Calculated properties

We ran DFT-r2SCAN on P₂Pd₂Zr (P3̄m1, #164) and found that its shear modulus is 57 GPa and its Young's modulus is 153 GPa.